DFT results

rhombohedral SnAsI (R3m, rhombohedral) | HSE06+D3 | heat of formation -0.16 eV atom⁻¹
tetragonal MnRh<sub>2</sub>H (I-4m2, tetragonal) | r2SCAN meta-GGA | calculated density 9.73 g/cm^3 | formation energy with respect to competing phases 54 meV per atom | cohesive energy E<sub>c</sub> 4.29 eV atom⁻¹ | electronic DOS g(E<sub>F</sub>) 0.60 per eV per atom
hexagonal RaBaNi<sub>2</sub>O<sub>6</sub> (P-6m2, hexagonal) | r2SCAN meta-GGA | V/N 13.6 A^3/atom
GaAlO3 (R3c) | HSE06 hybrid DFT | V/N 9.0 A^3/atom